Simulation summary

PBE+D3(BJ) gives TiSSe (P3m1, No. 156) (with the lattice vectors of HfSSe) a bulk modulus of 14 GPa.
PW91 gives B2 GaRu (Pm-3m, No. 221) a bulk modulus of 202 GPa.
PBE+D3(BJ) gives Sb2Te2S (R3m, No. 160) a bulk modulus of 42 GPa.
MACE-MPA-0 (machine-learned potential) gives the barium gallium tantalum oxide Ba4GaTaO8 (C2/m, No. 12) a bulk modulus of 97 GPa.
r2SCAN meta-GGA predicts that cubic copper(I) selenide has a bulk modulus of 93 GPa.
SevenNet-0 (machine-learned potential) predicts that the indium aluminum arsenide In6AlAs7 (I-4m2, No. 119) has a bulk modulus of 44 GPa.
PET-MAD-S 1.6 (machine-learned potential) predicts that CsCl-type PdMg has a bulk modulus of 92 GPa.
GFN1-xTB (tight binding) gives GaAs (P63/mmc) a bulk modulus of 66 GPa. Experiment gives GaAs (F-43m) a bulk modulus of 75.4 GPa (298 K, adiabatic).
PET-MAD-S 1.6 (machine-learned potential) predicts that the copper beryllium nitride CuBeN (P21/c, No. 14) has a bulk modulus of 145 GPa.
PET-OMat-S (machine-learned potential) predicts that CoPd3Si4 (Pm) has a bulk modulus of 153 GPa.
MACE-MPA-0 (machine-learned potential) predicts that cubic antiperovskite Ca3GeO (Pm-3m) has a bulk modulus of 61 GPa.
DFT (PBE) gives CoGaAl (F-43m) a bulk modulus of 116 GPa.
SevenNet-0 (machine-learned potential) predicts that Sc3C2Br (P-3m1, No. 164) has a bulk modulus of 99 GPa.
PET-OMAD-S (machine-learned potential) predicts that wurtzite SiGe has a bulk modulus of 77 GPa.
rigid-ion Morse (force field) predicts that the magnesium zirconium oxide MgZr2O5 (Cmcm, No. 63) has a bulk modulus of 162 GPa.
PET-OMat-S (machine-learned potential) predicts that the lithium vanadium niobium selenide Li2VNbSe6 (P4/m, No. 83) has a bulk modulus of 56 GPa.